crystal; case; theory; remark; Gibbs energy barrier at 25 °C (largest rise from the reactants or any minimum reached first) [kJ/mol]
Si(SiH3)(OH)2-SiH3 + HO2⁻ reaction in water (Si–Si bond oxidation, silicon cluster model); 1 further explicit water, etchant at 1 mol/L, an alternative to the lowest path found, multistep oxidation; r2SCAN-D4/SMD//B3LYP-D4; "this method missed its lab check; with so few waters the barrier may be far off"; 31.1